a single Al adatom at a close-packed step of Cu(100) by r2SCAN+rVV10 (remark: this method missed its lab check on barriers) → Ea for hopping on the upper terrace 0.559 eV, ledge diffusion barrier, hopping at the foot of the step 0.356 eV, step-edge crossing barrier for a downward hop, referenced to the adatom at the upper edge 0.761 eV, saddle-point energy for hopping down the step relative to the terrace-diffusion saddle point 0.293 eV, energy barrier for an adatom at the upper step edge to descend by exchange with a step-edge atom 0.401 eV, ES barrier for descent by exchange, E_saddle(step) − E_saddle(terrace) -0.067 eV